Calculated properties

Pd2 Pt1 Si4 Zr1 (space group Pm), at p = 8 GPa | DFT (PBEsol) | calculated band gap: 0.00 eV
F12 Pd1 Pt1 Rb4 (space group R3̄m), at p = 6 GPa | DFT (PBE) | lattice constant a: 5.793 Å | lattice constant c: 28.38 Å | density: 5.262 g/cm³ | mean distance to the nearest neighbour: 2.157 Å | shortest distance from F to its first shell of neighbours: 1.932 Å | longest distance from F to its first shell of neighbours: 1.962 Å
Al1 As1 Ga1 Sb1 (space group P3m1) | r2SCAN meta-GGA | hole mass (harmonic mean over directions): 0.172 m_e
ZnGeN2 (space group R3m), +1% uniaxial strain along [0001] | DFT (PBEsol) | energy relative to the unstrained cell: 0.929 meV/atom | uniaxial stress, positive in tension: 2.801 GPa
CoV2Se4 (space group C2/m) | DFT-LDA | density of states within about 0.2 eV of the Fermi level: 0.740 states/eV per atom
Al1 Se4 Ta1 (space group P6̄m2) | PBE+D3(BJ) | calculated band gap: 0.00 eV
Ag1 Mn3 Na5 O6 (space group C2/c) | PBE+U | largest spin moment on one atom: 4.510 μB
Hf1 N1 Zr1 (space group Cmmm) | r2SCAN meta-GGA | density of states within about 0.2 eV of the Fermi level: 0.411 states/eV per atom
Cs2Au4CdS4 (space group Ibam) | PET-MAD-S 1.6 (machine-learned potential) | formation energy: -0.73 eV/atom
ordered MnSe₀.₂₅Te₀.₇₅ (space group P4mm), -1% (001) biaxial strain | DFT (PBE) | net magnetic moment: 0.00 μB/atom
As₂S₃ (arsenic trisulfide), 2D sheet, uniaxial strain of +2% in the sheet plane, transverse to the shortest primitive vector | HSE06@PBE | electron affinity: 3.03 eV
ordered InAs₀.₈Sb₀.₂ (space group I4̄m2), +0.75% shear, axes [100] and [001] | DFT (PBEsol) | energy relative to the unstrained cell: 0.162 meV/atom | shear stress: 0.238 GPa